Computed values

When a Nb atom occupying a Si lattice site (Nb(Si)) in β-Si3N4 (-1 charge state, spin-1, near-Cs symmetry) is calculated with DD-PBE0 on HSE06 geometries, the net spin on all the N atoms is 0.43 electrons, the net spin on all the Nb atoms is 1.38 electrons and the net spin on all the Si atoms is 0.19 electrons.